First-principles data

At the PBEsol level, a L12 MnPd3(111) slab (film thickness 8.9 Å) shows a mean nearest-neighbor separation of 2.678 Å, a slab thickness between the outermost nuclei of 6.677 Å and a shortest interatomic distance d_min of 2.671 Å.
According to r2SCAN, an Al1 As1 Ga1 N1(100) slab in #31 (film thickness 6.9 Å) has a mean nearest-neighbor separation of 2.008 Å, a slab thickness between the outermost nuclei of 6.412 Å and a shortest interatomic distance d_min of 1.805 Å.
According to r2SCAN+rVV10, a sheet of GeSeTe in P21/m (1 layer) has a mean nearest-neighbor separation of 2.598 Å, a thickness between the outermost atoms of 3.017 Å, an a-axis length of 3.885 Å and a b lattice parameter of 8.023 Å.
At the HSE06 level, an ordered CdS0.4Se0.4Te0.2(010) slab in #8 (film thickness 8.6 Å) shows a mean nearest-neighbor separation of 2.559 Å, a slab thickness between the outermost nuclei of 7.521 Å and a shortest interatomic distance d_min of 2.474 Å.
At the r2SCAN level, an O1 Zr2(001) slab in #136 (film thickness 9.8 Å) shows a mean nearest-neighbor separation of 2.164 Å, a slab thickness between the outermost nuclei of 8.136 Å and a shortest interatomic distance d_min of 2.069 Å.
At the r2SCAN level, a Pd3 Sc2 Sn2(11-20) slab in #160 (film thickness 9.1 Å) shows a mean nearest-neighbor separation of 2.704 Å, a slab thickness between the outermost nuclei of 7.109 Å and a shortest interatomic distance d_min of 2.613 Å.
According to PBEsol, an Au1 Co1 S2(10-10) slab in #166 (film thickness 4.8 Å) has a mean nearest-neighbor separation of 2.209 Å, a slab thickness between the outermost nuclei of 4.536 Å and a shortest interatomic distance d_min of 2.097 Å.
At the r2SCAN level, a Pt1 Si1 Y2(001) slab in #11 (film thickness 7.3 Å) shows a mean nearest-neighbor separation of 2.778 Å, a slab thickness between the outermost nuclei of 5.883 Å and a shortest interatomic distance d_min of 2.666 Å.
According to r2SCAN, a Nb1 Ni1 Si1(100) slab in #129 (film thickness 5.3 Å) has a mean nearest-neighbor separation of 2.383 Å, a slab thickness between the outermost nuclei of 3.820 Å and a shortest interatomic distance d_min of 2.237 Å.
According to HSE06, an ordered Hf0.5Zr0.5O2(110) slab in #141 (film thickness 7.1 Å) has a mean nearest-neighbor separation of 2.021 Å, a slab thickness between the outermost nuclei of 5.553 Å and a shortest interatomic distance d_min of 1.992 Å.
According to r2SCAN, an Al1 Au2 Ba1 Ga1(100) slab in #119 (film thickness 4.5 Å) has a mean nearest-neighbor separation of 2.713 Å, a slab thickness between the outermost nuclei of 2.655 Å and a shortest interatomic distance d_min of 2.532 Å.
According to r2SCAN, a Cu1 Ga1 Rh1 Ta1(110) slab in #216 (film thickness 4.3 Å) has a mean nearest-neighbor separation of 2.568 Å, a slab thickness between the outermost nuclei of 2.966 Å and a shortest interatomic distance d_min of 2.494 Å.
According to PBEsol, a Ba1 Pd1 Sr3(110) slab in #36 (film thickness 7.4 Å) has a mean nearest-neighbor separation of 2.922 Å, a slab thickness between the outermost nuclei of 6.085 Å and a shortest interatomic distance d_min of 2.882 Å.
According to r2SCAN, the (001) surface of AuCu3Al2 in I41/amd (23.0 Å film) has a mean nearest-neighbor separation of 2.611 Å, a slab thickness between the outermost nuclei of 21.19 Å and a shortest interatomic distance d_min of 2.520 Å.
At the PBEsol level, a Co1 P1 Te1(010) slab in #14 (film thickness 11.5 Å) shows a mean nearest-neighbor separation of 2.264 Å, a slab thickness between the outermost nuclei of 10.43 Å and a shortest interatomic distance d_min of 2.073 Å.
At the r2SCAN level, an In3 Ir1(100) slab in #62 (film thickness 3.7 Å) shows a mean nearest-neighbor separation of 2.660 Å, a slab thickness between the outermost nuclei of 3.288 Å and a shortest interatomic distance d_min of 2.657 Å.